Computed values

Calculations on Ca2RhBi2 (C2/m) with r2SCAN+rVV10 yield a plasma frequency ωp of 2.82 eV, a vF,rms of 3.66 ×10⁵ m/s, a product of electrical resistivity ρ and carrier mean free path λ of 25.6 ×10⁻¹⁶ Ω m², a lowest free-carrier plasma energy of 2.39 eV, a ħω_p (max) of 3.35 eV and a resistivity–mean free path product along the best axis of 20.9 ×10⁻¹⁶ Ω m².
With r2SCAN+rVV10, we obtain for Ba2Pt4SnBi3 (P-4m2) a plasma frequency ωp of 3.95 eV, a vF,rms of 5.20 ×10⁵ m/s, a product of electrical resistivity ρ and carrier mean free path λ of 17.6 ×10⁻¹⁶ Ω m², a lowest free-carrier plasma energy of 2.30 eV, a ħω_p (max) of 4.56 eV and a resistivity–mean free path product along the best axis of 13.8 ×10⁻¹⁶ Ω m².
Calculations on Y8AsTe4Se3 (R-3m) with r2SCAN+rVV10 yield a plasma frequency ωp of 3.09 eV, a vF,rms of 5.00 ×10⁵ m/s, a product of electrical resistivity ρ and carrier mean free path λ of 28.8 ×10⁻¹⁶ Ω m², a lowest free-carrier plasma energy of 2.28 eV, a ħω_p (max) of 3.43 eV and a resistivity–mean free path product along the best axis of 23.9 ×10⁻¹⁶ Ω m².
Calculations on Y5Al2Te (I4/mcm) with DFT (r2SCAN) yield a plasma frequency ωp of 1.92 eV, a vF,rms of 2.10 ×10⁵ m/s, a product of electrical resistivity ρ and carrier mean free path λ of 30.0 ×10⁻¹⁶ Ω m², a lowest free-carrier plasma energy of 1.81 eV, a ħω_p (max) of 1.97 eV and a resistivity–mean free path product along the best axis of 28.8 ×10⁻¹⁶ Ω m².
With DFT (r2SCAN), we obtain for Ti3Ta2B6 (Cmmm) a plasma frequency ωp of 4.18 eV, a vF,rms of 4.74 ×10⁵ m/s, a product of electrical resistivity ρ and carrier mean free path λ of 14.5 ×10⁻¹⁶ Ω m², a lowest free-carrier plasma energy of 3.07 eV, a ħω_p (max) of 5.65 eV and a resistivity–mean free path product along the best axis of 8.13 ×10⁻¹⁶ Ω m².
Calculations on PrPt3B (P4mm) with DFT (r2SCAN) yield a plasma frequency ωp of 3.74 eV, a vF,rms of 8.67 ×10⁵ m/s, a product of electrical resistivity ρ and carrier mean free path λ of 30.8 ×10⁻¹⁶ Ω m², a lowest free-carrier plasma energy of 3.71 eV, a ħω_p (max) of 3.78 eV and a resistivity–mean free path product along the best axis of 29.5 ×10⁻¹⁶ Ω m².
Calculations on MgPt2Cu (Cmmm) with DFT (r2SCAN) yield a plasma frequency ωp of 6.45 eV, a vF,rms of 8.14 ×10⁵ m/s, a product of electrical resistivity ρ and carrier mean free path λ of 9.96 ×10⁻¹⁶ Ω m², a lowest free-carrier plasma energy of 5.76 eV, a ħω_p (max) of 6.93 eV and a resistivity–mean free path product along the best axis of 8.91 ×10⁻¹⁶ Ω m².
With DFT (r2SCAN), we obtain for La4RuAu3 (Pm) a plasma frequency ωp of 2.68 eV, a vF,rms of 3.14 ×10⁵ m/s, a product of electrical resistivity ρ and carrier mean free path λ of 23.1 ×10⁻¹⁶ Ω m², a lowest free-carrier plasma energy of 2.44 eV, a ħω_p (max) of 2.92 eV and a resistivity–mean free path product along the best axis of 19.7 ×10⁻¹⁶ Ω m².
Calculations on Pd4Pt (I4/m) with DFT (r2SCAN) yield a plasma frequency ωp of 5.98 eV, a vF,rms of 3.99 ×10⁵ m/s, a product of electrical resistivity ρ and carrier mean free path λ of 7.16 ×10⁻¹⁶ Ω m², a lowest free-carrier plasma energy of 5.93 eV, a ħω_p (max) of 6.08 eV and a resistivity–mean free path product along the best axis of 7.11 ×10⁻¹⁶ Ω m².
Calculations on Mg2Rh4GaSn (P4/mmm) with DFT (r2SCAN) yield a plasma frequency ωp of 4.56 eV, a vF,rms of 7.42 ×10⁵ m/s, a product of electrical resistivity ρ and carrier mean free path λ of 21.3 ×10⁻¹⁶ Ω m², a lowest free-carrier plasma energy of 4.47 eV, a ħω_p (max) of 4.60 eV and a resistivity–mean free path product along the best axis of 21.1 ×10⁻¹⁶ Ω m².
Calculations on HfCrSb4 (Cm) with DFT (r2SCAN) yield a plasma frequency ωp of 2.48 eV, a vF,rms of 3.47 ×10⁵ m/s, a product of electrical resistivity ρ and carrier mean free path λ of 30.4 ×10⁻¹⁶ Ω m², a lowest free-carrier plasma energy of 1.76 eV, a ħω_p (max) of 2.85 eV and a resistivity–mean free path product along the best axis of 23.7 ×10⁻¹⁶ Ω m².
With DFT (r2SCAN), we obtain for Y2MgZn6 (P-3m1) a plasma frequency ωp of 5.09 eV, a vF,rms of 5.35 ×10⁵ m/s, a product of electrical resistivity ρ and carrier mean free path λ of 11.0 ×10⁻¹⁶ Ω m², a lowest free-carrier plasma energy of 4.96 eV, a ħω_p (max) of 5.16 eV and a resistivity–mean free path product along the best axis of 10.9 ×10⁻¹⁶ Ω m².
With DFT (r2SCAN), we obtain for NiRh6Pd (C2/m) a plasma frequency ωp of 5.40 eV, a vF,rms of 3.61 ×10⁵ m/s, a product of electrical resistivity ρ and carrier mean free path λ of 6.70 ×10⁻¹⁶ Ω m², a lowest free-carrier plasma energy of 5.02 eV, a ħω_p (max) of 5.59 eV and a resistivity–mean free path product along the best axis of 6.40 ×10⁻¹⁶ Ω m².
Calculations on Sc3RuPd2Ga3 (P-62m) with DFT (r2SCAN) yield a plasma frequency ωp of 3.13 eV, a vF,rms of 3.20 ×10⁵ m/s, a product of electrical resistivity ρ and carrier mean free path λ of 17.6 ×10⁻¹⁶ Ω m², a lowest free-carrier plasma energy of 2.40 eV, a ħω_p (max) of 3.44 eV and a resistivity–mean free path product along the best axis of 15.3 ×10⁻¹⁶ Ω m².
With DFT (r2SCAN), we obtain for Mg3Cu7Si4 (C2/m) a plasma frequency ωp of 5.16 eV, a vF,rms of 7.56 ×10⁵ m/s, a product of electrical resistivity ρ and carrier mean free path λ of 14.7 ×10⁻¹⁶ Ω m², a lowest free-carrier plasma energy of 4.27 eV, a ħω_p (max) of 6.16 eV and a resistivity–mean free path product along the best axis of 10.7 ×10⁻¹⁶ Ω m².
Calculations on CaZrSb (I4/mmm) with r2SCAN+rVV10 yield a plasma frequency ωp of 3.28 eV, a vF,rms of 3.70 ×10⁵ m/s, a product of electrical resistivity ρ and carrier mean free path λ of 19.8 ×10⁻¹⁶ Ω m², a lowest free-carrier plasma energy of 1.64 eV, a ħω_p (max) of 3.85 eV and a resistivity–mean free path product along the best axis of 14.6 ×10⁻¹⁶ Ω m².
With DFT (r2SCAN), we obtain for La (P6/mmm) a plasma frequency ωp of 4.39 eV, a vF,rms of 4.46 ×10⁵ m/s, a product of electrical resistivity ρ and carrier mean free path λ of 12.1 ×10⁻¹⁶ Ω m², a lowest free-carrier plasma energy of 3.81 eV, a ħω_p (max) of 5.37 eV and a resistivity–mean free path product along the best axis of 8.77 ×10⁻¹⁶ Ω m².
Calculations on Y3Cu2Si4 (C2/m) with DFT (r2SCAN) yield a plasma frequency ωp of 3.37 eV, a vF,rms of 4.43 ×10⁵ m/s, a product of electrical resistivity ρ and carrier mean free path λ of 21.3 ×10⁻¹⁶ Ω m², a lowest free-carrier plasma energy of 2.64 eV, a ħω_p (max) of 3.88 eV and a resistivity–mean free path product along the best axis of 17.6 ×10⁻¹⁶ Ω m².
Calculations on Os3AlSi2 (P4/mmm) with DFT (r2SCAN) yield a plasma frequency ωp of 6.45 eV, a vF,rms of 7.55 ×10⁵ m/s, a product of electrical resistivity ρ and carrier mean free path λ of 10.3 ×10⁻¹⁶ Ω m², a lowest free-carrier plasma energy of 6.11 eV, a ħω_p (max) of 6.61 eV and a resistivity–mean free path product along the best axis of 9.84 ×10⁻¹⁶ Ω m².
With r2SCAN+rVV10, we obtain for Ag3TeSe2 (P21/m) a plasma frequency ωp of 2.47 eV, a vF,rms of 3.93 ×10⁵ m/s, a product of electrical resistivity ρ and carrier mean free path λ of 33.1 ×10⁻¹⁶ Ω m², a lowest free-carrier plasma energy of 1.37 eV, a ħω_p (max) of 3.61 eV and a resistivity–mean free path product along the best axis of 15.9 ×10⁻¹⁶ Ω m².
Calculations on Ba6Bi2NS (Fm-3m) with r2SCAN+rVV10 yield a plasma frequency ωp of 2.35 eV, a vF,rms of 4.10 ×10⁵ m/s and a product of electrical resistivity ρ and carrier mean free path λ of 37.9 ×10⁻¹⁶ Ω m².
With DFT (r2SCAN), we obtain for La5Cu2Ga3Al15 (I4mm) a plasma frequency ωp of 2.51 eV, a vF,rms of 3.15 ×10⁵ m/s, a product of electrical resistivity ρ and carrier mean free path λ of 27.6 ×10⁻¹⁶ Ω m², a lowest free-carrier plasma energy of 2.29 eV, a ħω_p (max) of 2.61 eV and a resistivity–mean free path product along the best axis of 25.3 ×10⁻¹⁶ Ω m².
With DFT (r2SCAN), we obtain for Sc2Pt2In3Al (Cm) a plasma frequency ωp of 3.67 eV, a vF,rms of 5.14 ×10⁵ m/s, a product of electrical resistivity ρ and carrier mean free path λ of 20.5 ×10⁻¹⁶ Ω m², a lowest free-carrier plasma energy of 2.88 eV, a ħω_p (max) of 4.47 eV and a resistivity–mean free path product along the best axis of 14.2 ×10⁻¹⁶ Ω m².
With r2SCAN+rVV10, we obtain for La5YP6 (C2/m) a plasma frequency ωp of 0.43 eV, a vF,rms of 2.94 ×10⁵ m/s, a product of electrical resistivity ρ and carrier mean free path λ of 853 ×10⁻¹⁶ Ω m², a lowest free-carrier plasma energy of 0.43 eV, a ħω_p (max) of 0.44 eV and a resistivity–mean free path product along the best axis of 839 ×10⁻¹⁶ Ω m².
With DFT (r2SCAN), we obtain for WNi9Zn2 (P4/mmm) a plasma frequency ωp of 2.46 eV, a vF,rms of 2.36 ×10⁵ m/s, a product of electrical resistivity ρ and carrier mean free path λ of 23.2 ×10⁻¹⁶ Ω m², a lowest free-carrier plasma energy of 1.19 eV, a ħω_p (max) of 2.89 eV and a resistivity–mean free path product along the best axis of 16.3 ×10⁻¹⁶ Ω m².
With DFT (r2SCAN), we obtain for Y3Pt2Sn4 (C2/m) a plasma frequency ωp of 2.72 eV, a vF,rms of 4.06 ×10⁵ m/s, a product of electrical resistivity ρ and carrier mean free path λ of 29.6 ×10⁻¹⁶ Ω m², a lowest free-carrier plasma energy of 2.34 eV, a ħω_p (max) of 3.20 eV and a resistivity–mean free path product along the best axis of 21.6 ×10⁻¹⁶ Ω m².
Calculations on Hf2TaIr (P4/mmm) with DFT (r2SCAN) yield a plasma frequency ωp of 4.74 eV, a vF,rms of 4.59 ×10⁵ m/s, a product of electrical resistivity ρ and carrier mean free path λ of 11.2 ×10⁻¹⁶ Ω m², a lowest free-carrier plasma energy of 2.99 eV, a ħω_p (max) of 5.41 eV and a resistivity–mean free path product along the best axis of 8.76 ×10⁻¹⁶ Ω m².
Calculations on Ni12IrPt3 (P4/mmm) with DFT (r2SCAN) yield a plasma frequency ωp of 5.64 eV, a vF,rms of 3.33 ×10⁵ m/s, a product of electrical resistivity ρ and carrier mean free path λ of 7.30 ×10⁻¹⁶ Ω m², a lowest free-carrier plasma energy of 5.45 eV, a ħω_p (max) of 5.73 eV and a resistivity–mean free path product along the best axis of 6.83 ×10⁻¹⁶ Ω m².
With DFT (r2SCAN), we obtain for Ti5N3H2 (R-3m) a plasma frequency ωp of 2.84 eV, a vF,rms of 2.44 ×10⁵ m/s, a product of electrical resistivity ρ and carrier mean free path λ of 16.2 ×10⁻¹⁶ Ω m², a lowest free-carrier plasma energy of 2.69 eV, a ħω_p (max) of 2.91 eV and a resistivity–mean free path product along the best axis of 14.9 ×10⁻¹⁶ Ω m².
With r2SCAN+rVV10, we obtain for Ba3In8Bi3 (Immm) a plasma frequency ωp of 3.39 eV, a vF,rms of 6.12 ×10⁵ m/s, a product of electrical resistivity ρ and carrier mean free path λ of 28.0 ×10⁻¹⁶ Ω m², a lowest free-carrier plasma energy of 2.25 eV, a ħω_p (max) of 3.99 eV and a resistivity–mean free path product along the best axis of 21.8 ×10⁻¹⁶ Ω m².
Calculations on YHf2N3 (Immm) with DFT (r2SCAN) yield a plasma frequency ωp of 7.19 eV, a vF,rms of 10.1 ×10⁵ m/s, a product of electrical resistivity ρ and carrier mean free path λ of 9.79 ×10⁻¹⁶ Ω m², a lowest free-carrier plasma energy of 6.92 eV, a ħω_p (max) of 7.40 eV and a resistivity–mean free path product along the best axis of 9.33 ×10⁻¹⁶ Ω m².
Calculations on CaC2-type LuC2 with DFT (r2SCAN) yield a plasma frequency ωp of 7.27 eV, a vF,rms of 10.8 ×10⁵ m/s, a product of electrical resistivity ρ and carrier mean free path λ of 10.3 ×10⁻¹⁶ Ω m², a lowest free-carrier plasma energy of 6.84 eV, a ħω_p (max) of 8.06 eV and a resistivity–mean free path product along the best axis of 8.37 ×10⁻¹⁶ Ω m².